1. MgNi$_3$B$_2$ (P6$_4$22, No. 181): r²SCAN width of the hyperbolic region 0.00 eV, average interband ε₂ between 800 and 2500 nm 42
2. YAuBi$_2$ (I4/mmm, No. 139): r2SCAN+rVV10 width of the hyperbolic region 0.00 eV, average interband ε₂ between 800 and 2500 nm 39
3. Y$_2$Rh$_2$ZnAl (Ibam, No. 72): r²SCAN width of the hyperbolic region 0.00 eV, average interband ε₂ between 800 and 2500 nm 43
4. Ba$_2$AgIn$_4$Sn$_3$ (P$\bar{4}$m2, No. 115): r²SCAN width of the hyperbolic region 0.00 eV, average interband ε₂ between 800 and 2500 nm 35
5. LaMgSn$_6$ (P4/mmm, No. 123): r²SCAN width of the hyperbolic region 0.00 eV, average interband ε₂ between 800 and 2500 nm 90
6. Sr$_2$ZnIn$_3$ (Pmm2, No. 25): r²SCAN width of the hyperbolic region 0.08 eV, average interband ε₂ between 800 and 2500 nm 17
7. Ba$_2$Au$_3$GaSn$_4$ (P$\bar{4}$m2, No. 115): r²SCAN width of the hyperbolic region 0.00 eV, average interband ε₂ between 800 and 2500 nm 30
8. SrNiIn$_6$ (P4/mmm, No. 123): r²SCAN width of the hyperbolic region 0.00 eV, average interband ε₂ between 800 and 2500 nm 32
9. La3Rh7Cu2 (R-3m): r²SCAN width of the hyperbolic region 0.00 eV, average interband ε₂ between 800 and 2500 nm 57
10. CaPtZnGa$_2$ (Imm2, No. 44): r²SCAN width of the hyperbolic region 0.00 eV, average interband ε₂ between 800 and 2500 nm 29
11. Sc2MgPt3 (P4/mmm): r²SCAN width of the hyperbolic region 0.00 eV, average interband ε₂ between 800 and 2500 nm 18
12. LaCu$_2$As$_2$O$_4$Se$_2$ (C2/m, No. 12): r²SCAN width of the hyperbolic region 0.55 eV, average interband ε₂ between 800 and 2500 nm 0.56
13. Sc$_5$Rh$_6$Sn (Cmmm, No. 65): r²SCAN width of the hyperbolic region 0.00 eV, average interband ε₂ between 800 and 2500 nm 37
14. Ba$_2$AuIn$_3$Ga$_4$ (P$\bar{4}$m2, No. 115): r²SCAN width of the hyperbolic region 0.00 eV, average interband ε₂ between 800 and 2500 nm 30
15. Mg7Ga3 (C2/m): r²SCAN width of the hyperbolic region 0.00 eV, average interband ε₂ between 800 and 2500 nm 62
16. ScMg$_2$Cu (Cmcm, No. 63): r²SCAN width of the hyperbolic region 0.00 eV, average interband ε₂ between 800 and 2500 nm 48